First-principles data

Selenium replacing nitrogen in TiZrCN in R3m (1 in 7) was studied in GGA-PBEsol, where its substitution energy equals 3.52 eV. Cadmium replacing gallium (site 3 of 3) in ScCu$_4$Ga$_3$O$_8$ in P2/m (1 in 6) was studied in AM05 (remark: doubtful: it includes the strain energy of another functional's geometry), where its substitution energy equals 3.02 eV. Silicon replacing nitrogen (site 3 of 4) in Sr$_2$NbN$_3$ in C2/c (1 in 12) was studied in SevenNet-0 (machine-learned potential), where its substitution energy equals 2.84 eV. Tin replacing indium in Au$_5$InGe in P4/mmm (1 in 4) was studied in r2SCAN+SOC (remark: doubtful: it includes the strain energy of another functional's geometry), where its substitution energy equals 0.61 eV. Phosphorus replacing nitrogen in Li$_8$N$_2$Te in I4$_1$md (1 in 8) was studied in optB88-vdW (remark: doubtful: it includes the strain energy of another functional's geometry), where its substitution energy equals -0.09 eV. Within N12, Cd substituting for Zn (site 1 of 2) in Sr2Zn2As3 in C2/m (1 in 12) (remark: doubtful: it includes the strain energy of another functional's geometry) is found to have a substitution energy of 0.22 eV. Within MACE-MPA-0 (machine-learned potential), Si substituting for C (site 1 of 2) in Ti5C3P2 in R-3m (1 in 12) is found to have a substitution energy of 2.74 eV. Within HSE, lead replacing antimony in CdSb$_2$ in P$\bar{3}$m1 (1 in 18) (remark: doubtful: it includes the strain energy of another functional's geometry) is found to have a substitution energy of -0.03 eV. Within HSE, Mo substituting for V (next to 1 Rh and 13 V) in V7Rh in I4/mmm (1 in 28) (remark: doubtful: it includes the strain energy of another functional's geometry) is found to have a substitution energy of -0.09 eV. Within r²SCAN, V substituting for Sn in a sheet of Hf2SnSe6 (1 in 4) is found to have a substitution energy of -1.18 eV. Within HSE06+D3(BJ), Hf substituting for Sn (site 2 of 2) in SnS2 in R-3m (1 in 12) (remark: doubtful: it includes the strain energy of another functional's geometry) is found to have a substitution energy of -3.20 eV. Within HSE, silicon replacing antimony (site 1 of 3) in Ga$_7$P$_4$Sb$_3$ in Cm (1 in 9) (remark: doubtful: it includes the strain energy of another functional's geometry) is found to have a substitution energy of 0.47 eV.